First-principles data

With LDA, we obtain for the (11-20) surface of MoN in P63/mmc (7.1 Å film) (remark: doubtful: it includes the strain energy of another functional's geometry) a surface energy per unit area of 3.00 J/m².
Calculations on a (11-20)-oriented surface of barium hafnium sulfide (BaHfS3) in P3m1 (film thickness 8.9 Å) with PBE (remark: doubtful: it includes the strain energy of another functional's geometry) yield a surface energy per unit area of -0.03 J/m².
When the (110) surface of GaAs (F-43m) is measured, the surface energy is 0.86 J/m² (zinc-blende, (110) face). Calculations on the (110) surface of zinc-blende GaAs in F-43m (10.1 Å film) with PBE+D3(BJ) yield a surface energy per unit area of 0.83 J/m².
Calculations on a (11-20)-oriented surface of Al2GaP3 in P3m1 (film thickness 9.7 Å) with PBEsol yield a surface energy per unit area of 0.96 J/m².
Calculations on a (0001)-oriented surface of epsilon-diindium trisulfide (film thickness 11.9 Å) with r²SCAN (remark: doubtful: it includes the strain energy of another functional's geometry) yield a surface energy per unit area of 0.21 J/m².
With r²SCAN, we obtain for a (10-11)-oriented surface of NbTa2C3 in P-62m (film thickness 5.0 Å) (remark: doubtful: it includes the strain energy of another functional's geometry) a surface energy per unit area of 2.19 J/m².
Experiment gives SiO2 (amorphous) a mean surface energy of 0.26 J/m² (296 K, total surface energy, anhydrous, heat of solution). With PBEsol, we obtain for a (100)-oriented surface of low cristobalite (silicon(IV) oxide) (film thickness 12.6 Å) a surface energy per unit area of 2.03 J/m².
Experimentally, Fe (δ, Im-3m) has a mean surface energy of 2.22 J/m² (high temperature, printed temperature unit doubtful). Calculations on a (110)-oriented surface of bcc elemental iron (film thickness 16.0 Å) with CHGNet 0.3.0 (machine-learned potential) yield a surface energy per unit area of 1.16 J/m².
Calculations on a (110)-oriented surface of PdCoGeSi in P4mm (film thickness 7.0 Å) with PBE yield a surface energy per unit area of 0.83 J/m².
Calculations on a (100)-oriented surface of In4Au in C2/m (film thickness 12.1 Å) with SevenNet-0 (machine-learned potential) yield a surface energy per unit area of 0.25 J/m².
Calculations on the (11-20) surface of CaPbTe2 in R-3m (6.8 Å film) with PET-OMat-S (machine-learned potential) yield a surface energy per unit area of 0.52 J/m².
Calculations on a (001)-oriented surface of BaCsI3 in Pnma (film thickness 10.1 Å) with PBEsol yield a surface energy per unit area of 0.14 J/m².